Simulation summary

[r2SCAN ΔSCF on r2SCAN+rVV10 geometries] β-Si₃N₄(0001) surface with 6.0 NH₂ and 6.0 NH groups per nm², surface Si atom (bonded to 3 N, and to Si of the adsorbate; 1.4 Å below the adsorbate-free surface's top heavy atom) beside reacted SiF2 (turned into F2H2NSi (with NH2 from the slab, on Si)), coverage = 0.67/nm2 (remark: its lab check passed, but had no case like this; other products may be lower): BE(Si 2p3/2) relative to E_vac of the surface prior to adsorption (single-line experimental calibration) = 104.41 eV, Si 2p3/2 binding energy shift relative to the substrate peak = -0.26 eV, initial-state contribution to the Si 2p3/2 core-level shift relative to the substrate peak = -0.21 eV, final-state term of ΔE_B(Si 2p3/2) relative to the substrate peak = -0.05 eV
[PBEsol ΔSCF on r2SCAN+rVV10 geometries] Si(100)-(2×1), with one Cl on each dimer atom, surface Si atom (bonded to 3 Si, and to Cl of the adsorbate; 3.1 Å below the adsorbate-free surface's top heavy atom) beside reacted ClF3 (split into Cl (on Si) and 3 × F (on Si)), coverage 0.85 per nm² (remark: other products may be lower): BE(Si 2p3/2) relative to E_vac of the surface prior to adsorption (single-line experimental calibration) = 105.73 eV, Si 2p3/2 binding energy shift relative to the substrate peak = 0.72 eV
[HSE06 ΔSCF on r2SCAN+rVV10 geometries] unpassivated germanium (100) in the p(2×2) tilted-dimer structure, Si atom (in ClH2Si; bonded to 2 H and Cl, and to Ge of the surface) of reacted SiH2Cl2 (split into ClH2Si (on Ge) and Cl (on Ge)), coverage = 0.78/nm2 (remark: its lab check passed, but had no case like this; other products may be lower): BE(Si 2p3/2) relative to E_vac of the surface prior to adsorption (single-line experimental calibration) = 105.75 eV
[HSE06 ΔSCF on r2SCAN+rVV10 geometries] SiO₂(101) (α-cristobalite, single SiOH: 4.9 nm⁻²), Si atom (in a molecule with no bond to the surface; bonded to 4 O) of intact adsorbed Si(OEt)4, coverage = 0.61/nm2 (remark: its lab check passed, but had no case like this): BE(Si 2p3/2) relative to E_vac of the surface prior to adsorption (single-line experimental calibration) = 108.43 eV, Si 2p3/2 binding energy shift relative to the substrate peak = -0.26 eV